Simulation summary

Crystal; Space group; Theory; Calculated E_gap [eV]
Ba3Ti2SnO9; Cmmm, no. 65; HSE03; 3.54